DFT results

According to HSE06-D3(BJ)//r2SCAN+rVV10, the reaction Zr(hfac)* + 3 F* → Zr vacancy + ZrF3(hfac)(g) at a top Zr atom (originally bonded to 6 F) on ZrF$_{4}$($\bar{1}$11) in the β phase (periodic surface cell, 1.80 nm² in area) (remark: not checked against measurements) has an E$_{des}$(etch product) of 2.51 eV.

At the rev-vdW-DF2//r2SCAN+rVV10 level, the reaction HfH* + 3 F* → Hf vacancy + HfHF3(g) at a top Hf atom (originally bonded to already come out onto the surface, 6.3 Å from its site, and has 6 F) on F-terminated m-HfO$_{2}$($\bar{1}$11) (18.3 F nm⁻²) (on a reconstructed surface, cell area 1.31 nm²) (remark: not checked against measurements; the surface has many rebuilt forms, and lower ones may exist; the surface is metastable, as it has a lower form) shows an E$_{des}$(etch product) of 2.00 eV.

At the rev-vdW-DF2//r2SCAN+rVV10 level, the reaction Al(OCH3)2* + F* → Al vacancy + AlF(OCH3)2(g) at a top Al atom (originally bonded to 2 O and 2 F) on amorphous Al$_{2}$O$_{3}$ (7.2 F nm⁻²) (periodic surface cell, 1.11 nm² in area) (remark: not checked against measurements; one patch of a glass that a learned potential made; the surface is metastable, as it has a lower form) shows an E$_{des}$(etch product) of 3.16 eV.

At the rev-vdW-DF2//r2SCAN+rVV10 level, the reaction AlCl* + 2 F* → AlF2Cl(g) at the added Al atom (originally bonded to 5 F) on α-AlF3(01-12) with one added AlF3 unit (1.92 nm² cell) (remark: not checked against measurements) shows an E$_{des}$(etch product) of 2.77 eV.